[r2SCAN + T-matrix and Boltzmann transport] 4H-CSi [P6_3mc, No. 186], Ni substituting for Si, 4H polytype, hexagonal (h) Si site, charge -1, 3 unpaired electrons, no free-carrier scattering, 1e20 defects/cm³ (remark: this method missed its lab check on dopants that give free carriers; the defect's scattering is probably a little low; leaves out scattering by the defect's spin or reorientation): average rate of phonon scattering by defects at 2 THz = 0.16 ns⁻¹, average rate of phonon scattering by defects at 3 THz = 1.1 ns⁻¹, average rate of phonon scattering by defects at 4 THz = 6.4 ns⁻¹, average rate of phonon scattering by defects at 6 THz = 300 ns⁻¹, average rate of phonon scattering by defects at 8 THz = 87 ns⁻¹, average rate of phonon scattering by defects at 12 THz = 84 ns⁻¹